Simulation summary

PBEsol predicts that rhombohedral Pt6Al5In3Si (R3) has a formation energy per atom of -0.72 eV atom⁻¹.
r²SCAN predicts that orthorhombic HfTiSi (Pnma) has a formation energy per atom of -0.75 eV atom⁻¹.
HSE06 predicts that monoclinic Cs2OsO2F4 (C2/m) has a formation energy per atom of -2.09 eV atom⁻¹.
AM05 predicts that hexagonal WNi2 (P6/mmm) has a formation energy per atom of -0.07 eV atom⁻¹.
BLYP predicts that PdAuSnBi (P3m1) (remark: doubtful: it includes the strain energy of another functional's geometry) has a formation energy per atom of -0.07 eV atom⁻¹.
r²SCAN+rVV10 gives orthorhombic CsCuBi2S4 (Cmcm) (remark: doubtful: it includes the strain energy of another functional's geometry) a formation energy per atom of -0.73 eV atom⁻¹.
r²SCAN+rVV10 gives cubic ScPd2Pb (Fm-3m) (remark: doubtful: it includes the strain energy of another functional's geometry) a formation energy per atom of -0.71 eV atom⁻¹.
PBEsol predicts that orthorhombic SrCrMn2F8 (Cmmm) (remark: not the ground state) has a formation energy per atom of -2.58 eV atom⁻¹.
HSE06 predicts that trigonal InGa2AlP4 (P3m1) has a formation energy per atom of -0.49 eV atom⁻¹.
r²SCAN+rVV10 gives tetragonal Mg6LaCu2 (P4/mmm) (remark: doubtful: it includes the strain energy of another functional's geometry) a formation energy per atom of -0.06 eV atom⁻¹.
PBEsol gives monoclinic Au4Ag2Li2Cd (C2/m) a formation energy per atom of -0.29 eV atom⁻¹.
HSE06 predicts that cubic Sc2RuIr (Fm-3m) (remark: doubtful: it includes the strain energy of another functional's geometry) has a formation energy per atom of -1.03 eV atom⁻¹.
PBEsol predicts that hexagonal Hf6CuTe2 (P-62m) has a formation energy per atom of -0.42 eV atom⁻¹.
r²SCAN gives tetragonal Pt2CuGa (I4/mmm) a formation energy per atom of -0.52 eV atom⁻¹.
HSE06 predicts that tetragonal HfTi4C2N3 (I4mm) (remark: doubtful: it includes the strain energy of another functional's geometry) has a formation energy per atom of -1.51 eV atom⁻¹.
r²SCAN+D3(BJ) gives monoclinic Rb2ThAg2Se4 (C2/m) (remark: doubtful: it includes the strain energy of another functional's geometry) a formation energy per atom of -1.32 eV atom⁻¹.
PBEsol gives Hf2N2O (P21/m) a formation energy per atom of -2.21 eV atom⁻¹.
SG4 predicts that WPd8 (I4/mmm) (remark: doubtful: it includes the strain energy of another functional's geometry) has a formation energy per atom of -0.13 eV atom⁻¹.
r²SCAN+SOC predicts that trigonal Y2ZrRh3 (P-3m1) (remark: doubtful: it includes the strain energy of another functional's geometry) has a formation energy per atom of -0.85 eV atom⁻¹.
PBEsol predicts that rhombohedral La8CoPd3 (R-3m) has a formation energy per atom of -0.32 eV atom⁻¹.
HSE06 predicts that hexagonal CaLaRh4In2 (P-6m2) (remark: doubtful: it includes the strain energy of another functional's geometry) has a formation energy per atom of -0.63 eV atom⁻¹.
PBEsol predicts that orthorhombic Au5Ag6Zn (Immm) has a formation energy per atom of -0.07 eV atom⁻¹.
PBEsol gives orthorhombic TaNb2Mo3 (Cmm2) a formation energy per atom of -0.08 eV atom⁻¹.
LDA gives tetragonal Sc5RuAl4 (P4/mmm) (remark: doubtful: it includes the strain energy of another functional's geometry) a formation energy per atom of -0.54 eV atom⁻¹.